First-principles data

| compound | space group | system | theory | remark | effective activation energy at 300 °C of diffusion by the Y interstitial, formation plus migration [eV] |
|---|---|---|---|---|---|
| YAl<sub>2</sub> | Fd-3m, cubic | 0.2 at.% excess Y | r2SCAN + dilute-defect thermodynamics | this method missed its lab check on diffusion in compounds; a lower path may exist | 5.22 |